DFT results

| Crystal | Space group | Case | Functional | Result |
|---|---|---|---|---|
| cubic SrZrO₃ | Pm-3m | - | PBEsol | energy relative to the Imma phase 49.52 meV per atom |
| Ga3AlP3As | Cm | +3% biaxial strain in the (001) plane | r2SCAN | hole conductivity effective mass (directional harmonic mean) 0.213 m_0 |
| HfTi₃Si₂Ge₂ | Pm | at 1.5 GPa | PBEsol | calculated band gap 0.0 eV |
| CoCuAl₂ | R3m | - | PBEsol | net magnetic moment μ 0.2 μ_B/atom |